Q: What does r2SCAN+rVV10 give for Se5Ti2 in P-1, no. 2?
A: The ΔHf is -1.1 eV per atom.

Q: What does r2SCAN+rVV10 give for O6S2Te4 in P-1, no. 2?
A: The ΔHf is -0.8 eV per atom.